Simulation summary

With v2-sregTM, we obtain for NiAuAg2 intermetallic [#160] a net magnetization of 0.09 μ_B/atom.
Calculations on Sc4AuAg2Cd [R-3m] with optB88-vdW yield a near-Fermi-level density of states (DOS, window half-width ≈ 0.4 eV) of 0.993 states/eV per atom.
Calculations on a two-dimensional structure of Bi2 Po2 S1 with rev-vdW-DF2 yield a ΔEf of -0.19 eV/atom.
Calculations on Ba3Sr3Sn2O2 (barium strontium tin oxide) [#166] ((2+2) SL) with BEEF-vdW yield a cell volume per atom of 30.8 Å³/atom.